ωB97M-V with measured sublimation enthalpies predicts that the reaction Ni(CH2CHCH2)Cp(g) + 8 HCOOH(g) → Ni(s) + 16 CO(g) + 13 H2(g) (remark: this method missed its lab check) has a ΔH<sub>r</sub> at 298 K of 10.76 eV.
ωB97M(2) with measured sublimation enthalpies and rev-vdW-DF2's formation energy of the solid gives the reaction TiF<sub>4</sub>(g) + Si<sub>2</sub>Cl<sub>6</sub>(g) + 5 H<sub>2</sub>(g) → TiSi<sub>2</sub>(s) + 6 HCl(g) + 4 HF(g) (remark: the same calculation in ωB97M-V missed its lab check) a ΔH<sub>r</sub> at 298 K of 7.62 eV.
CCSD(T) with measured sublimation enthalpies gives the reaction Rh(CH2CHCHCH2)Cp(g) + 1/2 CH3OH(g) → Rh(s) + CpH(g) + CH2CHCHCH2(g) + 1/2 HCHO(g) a ΔH<sub>r</sub> at 298 K of 0.45 eV.